We ran rev-vdW-DF2 on CH3N(CH)CH2CH2N(CH3)CH3* dissociation to CH3N(C)CH2CH2N(CH3)CH3* + H* on the NiAl(110) surface exposing both Al and Ni (remark: this method missed its lab check) and found that its reaction barrier measured from the adsorbed reactant is 0.76 eV.

We ran r2SCAN-D4//ωB97X-D3(BJ) on the gas-phase dissociative ionization e⁻ + SiH(NEt2)2 → SiH(NEt2) + NEt2⁺ (rearranged) + 2 e⁻ (remark: not checked against measurements) and found that its Eth (thermochemical, 0 K) is 7.46 eV.

We ran binary-encounter-Bethe (BEB) theory on Hartree-Fock orbitals with an ωB97M-V threshold on gaseous MoCl5(OMe2) (name: pentachloro(dimethyl ether)molybdenum) (remark: not checked against measurements; its ionization threshold is unsure; Hartree-Fock's electronic state may differ from DFT's) and found that its total electron-impact ionization cross section at 10 eV is 0.167 Å², its total electron-impact ionization cross section at 12 eV is 0.580 Å², its total electron-impact ionization cross section at 15 eV is 2.91 Å², its total electron-impact ionization cross section at 20 eV is 8.79 Å², its total electron-impact ionization cross section at 30 eV is 17.2 Å² and its total electron-impact ionization cross section at 50 eV is 24.4 Å².

When the reaction O-H* + Ru(tmm)(CO)3 → O-Ru(CO)3(tmm·H)* (Ru(tmm)(CO)3 = tricarbonyl(trimethylenemethane)ruthenium) at a full inhibitor layer of HCOOH (bound by HCOOH + OH* → CHO2* + H2O; 1.4 per nm²), less one molecule per cell, on methylated amorphous SiO2 with 2.8 × 10¹⁴ Si-CH3/cm² and 1.4 × 10¹⁴ OH/cm² (SiOCH model) (slab cell with a surface area of 1.45 nm²) is calculated with r2SCAN+rVV10 (remark: one patch of a glass that a learned potential made; the slab may have a lower form), the r‡(H–C) for the reacting atoms is 1.54 Å, the r‡(Ru–O) for the reacting atoms is 2.38 Å, the r‡(O–H) for the reacting atoms is 1.14 Å and the r‡(Ru–C) for the reacting atoms is 3.25 Å.

When a surface Cl atom (bonded to Ti; level with the surface's top heavy atom; one of 3 alike) of chlorinated rutile TiO2(110), with 2.6 terminal Cl and 2.6 bridging Cl per nm² is calculated with HSE06 ΔSCF on r2SCAN+rVV10 geometries (remark: its lab check passed, but had no case like this), the Cl 2p3/2 ionization potential (IP, relative to vacuum, aligned to one experimental line) is 204.22 eV.

We ran DFT-r2SCAN on the noncentrosymmetric orthorhombic Pca2₁ polymorph of ZrO2 (coherent (nucleation-free) switching through Pbcm, oxygen shifting across the cation planes, (111) film, -2% biaxial strain) (remark: not checked against measurements) and found that its ferroelectric switching barrier is 126.2 meV per formula unit and its spontaneous polarisation along c, taken as half the switched charge is 65.4 μC cm⁻².

We ran HSE06 (partly with r2SCAN force constants) + T-matrix and Boltzmann transport on potassium on a lattice site in diamond (C) (net charge: +1, unpaired electrons: 2, free-carrier scattering omitted) (remark: the same calculation in r2SCAN missed its lab check on dopants that give free carriers; leaves out scattering by the defect's spin or reorientation; from a small supercell, whose images affect the defect strongly; rough, as it relaxed to another structure than r2SCAN's; that move may be an artifact of one k-point) and found that its κ_lat(300 K) at a defect concentration of 1×10¹⁷ cm⁻³ is 2590 W/(m K), its κph (T = 300 K, n_def = 1 × 10¹⁸ cm⁻³) is 2410 W/(m K), its lattice thermal conductivity κl (300 K, 1e19 defects/cm³) is 1660 W/(m K) and its lattice heat conductivity for 1 × 10²⁰ defects per cubic centimetre at 300 K is 592 W/(m K).

When rutile TiO2 ((111) film clamped to the lattice of MoO2, space group C2/c, the ideal rutile cell's axes a ≤ b) is calculated with r2SCAN+rVV10 (remark: not checked against measurements), the a is 4.721 Å, the b-axis length is 4.721 Å, the unit cell parameter c is 2.928 Å, the cell volume per formula unit is 32.57 Å3 and the largest absolute difference between a cell angle and 90° is 3.1 degrees.